DFT results

CoTi₂Si₂(100) slab (P4/mbm), 8.8 Å slab by hybrid DFT (HSE06) -> computed band gap 0.00 eV
ZrRhCuSi₂(100) slab (I-4m2), 3.7 Å slab by HISS -> computed band gap 0.00 eV
RhCu₅Al₆(010) slab (Cmmm), 6.3 Å slab by hybrid DFT (HSE06) -> computed band gap 0.00 eV
ScCuSe2 (C2/m), (100) surface, 12.5 Å film by hybrid DFT (HSE06) -> computed band gap 1.56 eV